Calculated properties

Sn2AgLa2 (P4/mbm, No. 127) | r²SCAN | computed band gap 0.00 eV
Li3U2ZrS6 (C2/m) | HSE06 | computed band gap 0.00 eV
Sn2ZrSe4 (Pbam, No. 55) | HSE06 | computed band gap 1.01 eV
AlInTe3 (Cc, No. 9) | HSE06 | computed band gap 1.61 eV
NaNbO(SeO3)2 (Cmc21) | GW (G₀W₀@r2SCAN) | computed band gap 4.88 eV
Ti2Te3 (C2/m, No. 12) | HSE06 | computed band gap 0.00 eV
YCe2Li3Se6 (C2/m, No. 12) | HSE06 | computed band gap 2.49 eV
AuPdMg6 (I4/mmm, No. 139) | r²SCAN | computed band gap 0.00 eV